DFT results

When neutral Ti_In in InPdTiMg in P4mm (cell size N_atoms = 32) is calculated with N12, the density of states within about 0.4 eV of the Fermi energy is 0.863 states/eV per atom.
When a (001) film of MgY2Se3 (about 9 Å thick (on the ordered crystal's own axes), with Sc for the outermost Y) is calculated with HSE06, the theoretical electronic band gap is 0.00 eV.
When CuCs5Sb2 in R-3m is calculated with HSE06, the theoretical E_g^dir is 1.872 eV.
When a slab cut parallel to the (100) plane of Al3V2 (roughly 9 Å in thickness, corresponding to a {310} face of the cubic parent) is calculated with PBEsol, the unit cell dimension a is 3.903 Å, the b lattice parameter is 6.017 Å, the mean nearest-neighbor separation is 2.539 Å and the thickness d from the bottommost to the topmost atom is 7.663 Å.
When a SnLa(001) slab in Cmcm (film 11.0 angstroms in thickness) is calculated with r2SCAN, the mean nearest-neighbor separation is 3.134 Å, the slab thickness between the outermost nuclei is 9.094 Å and the shortest nearest-neighbor distance is 2.912 Å.
We ran SevenNet-0+D3(BJ) (machine-learned potential) on neutral S_Se (site 1 of 3) in ordered InSe0.75S0.25 in Imm2 (32-atom cell, chemical potentials of the pure elements) and found that its E_form is -0.19 eV.
When As_Ga (site 1 of 2) in hexagonal Ga2S3 (1 in every 12 substituted) is calculated with r2SCAN, the unit cell dimension a is 6.450 Å, the c-axis length is 18.55 Å, the average distance from the dopant site to its 4 nearest neighbors is 2.452 Å and the change in cell volume per atom is 1.210 %.
When a nanosheet of dehydroxylated pyrophyllite (Al2Si4O11) (layer number N = 1) is calculated with r2SCAN+D3(BJ), the E_vac − E_VBM is 7.27 eV.